First-principles data

When Li4Sr3PbN4 (I-42m) is calculated with DFT (PBE), the harmonic average of the effective mass of holes over crystal directions is 2.302 m_e and the ω_max(Γ) of the simulation cell is 622.5 cm-1.
When AlB2N3 (I-4m2, no. 119) is calculated with DFT (r2SCAN), the harmonic average of the effective mass of holes over crystal directions is 0.757 m_e.
We ran DFT (PBE) on Ti2Pt2GeSi (R3m) and found that its harmonic average of the effective mass of holes over crystal directions is 0.704 m_e.
When Cs3KAg2Bi2 (Pm) is calculated with DFT (PBEsol), the harmonic average of the effective mass of holes over crystal directions is 4.059 m_e and the mixing energy relative to K2AgBi and Cs2AgBi in the Cmcm structure is 7.663 meV atom⁻¹.
We ran PBEsol+D3 on BiSbI6 (R3, no. 146) and found that its harmonic average of the effective mass of holes over crystal directions is 1.247 m_e.
When AlGa7P7Sb (Cm) is calculated with PBE+D3(BJ), the harmonic average of the effective mass of holes over crystal directions is 0.245 m_e and the mixing energy relative to Ga8P7Sb and Al8P7Sb in the Cm structure is 3.577 meV atom⁻¹.
We ran DFT (PBEsol) on Al3InGaAs5 (Pm, no. 6) and found that its harmonic average of the effective mass of holes over crystal directions is 0.166 m_e and its mixing energy relative to In4GaAs5 and Al4GaAs5 in the R3m structure is 5.660 meV atom⁻¹.
We ran DFT (r2SCAN) on AgMg2GaSe4 (Pmn21) and found that its harmonic average of the effective mass of holes over crystal directions is 0.641 m_e.
When SnGeSSe (R3m, no. 160) is calculated with DFT-LDA, the harmonic average of the effective mass of holes over crystal directions is 0.264 m_e.
When BiSb3S2Te4 (Cm) is calculated with r2SCAN+D3(BJ) (remark: doubtful: the gap is so narrow that the bands may be inverted), the harmonic average of the effective mass of holes over crystal directions is 0.082 m_e.
When a nanosheet of β-MgCl2 (3 layers) is calculated with DFT-LDA, the harmonic average of the effective mass of holes over crystal directions is 4.934 m_e.
We ran DFT-LDA on a nanosheet of InTe (R3m, no. 160) (2 layers) and found that its harmonic average of the effective mass of holes over crystal directions is 1.062 m_e.
We ran DFT-LDA on InGa2Al2SbAs4 (Cm, no. 8) and found that its harmonic average of the effective mass of holes over crystal directions is 0.106 m_e and its mixing energy relative to InGa2Al2Sb5 and InGa2Al2As5 in the Cm structure is 14.05 meV atom⁻¹.
We ran AM05 on Rb2SnClI5 (I4mm, no. 107) (remark: doubtful) and found that its harmonic average of the effective mass of holes over crystal directions is 0.943 m_e.
We ran SCAN on ZrGeSi4N8 (F-43m, no. 216) and found that its harmonic average of the effective mass of holes over crystal directions is 1.638 m_e and its mixing energy relative to GeSi2N4 and ZrSi2N4 in the Fd-3m structure is 26.08 meV atom⁻¹.
We ran DFT (r2SCAN) on Y3LuO6 (Cm, no. 8) and found that its harmonic average of the effective mass of holes over crystal directions is 0.969 m_e, its ω_max(Γ) of the simulation cell is 609.2 cm-1 and its mixing energy relative to Y2O3 and Lu2O3 in the P-3m1 structure is 1.869 meV atom⁻¹.